DFT results

crystal & case & functional & remark & stable charge across the gap of β-Ga2O3 [e] \\
\hline
Ga vacancy with added 3 H near the interface of amorphous Al2O3 on β-Ga2O3(-201) & site 2.3 Å deep in the β-Ga$_2$O$_3$ layer from interface 1 & HISS & one site in one model; shallow levels aren't counted & 0.00 \\